Computed values

an As vacancy in the interfacial region between Al2O3 and the Ga-terminated GaAs(001) substrate (1.7 Å into the GaAs from interface 1, the upper cation-terminated (001) face of GaAs against Al2O3, at a site bonded to 4 Ga) was studied in r2SCAN (remark: one site in one model; a metastable level in HSE06; the defect moves or rebonds away from this site; includes a wider rearrangement of the stack; not converged with the cell's size; the same calculation in HSE06 missed its lab check), where its transition level above valence band of GaAs (0/-1) equals 0.66 eV.